First-principles data

Task: estimate the PBEsol, for the best-conducting or the mean polarisation result for Sc3AlN (space group Pm-3m) (wavelength: 555, thickness: 200).
Answer: energy of the lowest plasmon for the best-conducting or the mean polarisation 0.65 eV and photon energy at which transitions between bands give an ε2 of 1 for the best-conducting or the mean polarisation 0.84 eV